DFT results

PBEsol run on ordered Ga0.5Al0.5N in #123, -1.6% biaxial strain in the (001) plane finished: length of lattice vector a = 2.880 Å, unit-cell parameter c = 4.204 Å, mass density = 5.938 g cm⁻³, average nearest-neighbor distance = 2.037 Å, minimum distance from N to its nearest neighbors = 2.037 Å, distance from nitrogen to the furthest atom in its first coordination sphere = 2.102 Å
r²SCAN+D3(BJ) run on HfZrSnS6 in #156 finished: directionally averaged hole effective mass (harmonic mean) = 0.870 m_e
SevenNet-l3i5 (machine-learned potential) run on FeCo7 in #187, +1.6% biaxial strain in the (0001) plane finished: cell volume per atom = 11 A^3/atom
r2SCAN run on NaCl-type CdSe finished: incompressibility = 70 GPa; vs measured: bulk modulus = 74 GPa (6-coordinate, high-pressure phase)
r2SCAN run on GaAl3As3Bi in #160 finished: incompressibility = 64 GPa
r2SCAN run on Co2VAsO7 in Cm finished: net spin moment = 0.0 μ_B/atom
r2SCAN run on Fe2CoNi in #10 finished: net spin moment = 2.0 μ_B/atom
r2SCAN run on TiMoCoAu in P4mm finished: near-Fermi-level density of states (DOS, window half-width ≈ 0.2 eV) = 0.954 states/eV per atom, mean Fermi velocity ⟨vF⟩ = 2.770 10⁵ m/s
LDA run on CsCl-type KBr, at 8 GPa finished: computed direct band gap = 4.711 eV; vs measured: KBr (Fm-3m) at ambient pressure: band gap = 7.4 eV
PBE run on Pb2SbTaO6 in #25, at 1.5 GPa finished: me* = 0.53 m_e
PBE run on monoclinic WO3 in #14, -2.4% uniaxial strain along [100] finished: me* = 0.61 m_e; vs measured: unstrained WO3 (P21/c): electron mass = 0.9 m_e (298 K, approximate value)
PBEsol+D3 run on Al3P2As in P3m1 finished: cell volume per atom = 21 A^3/atom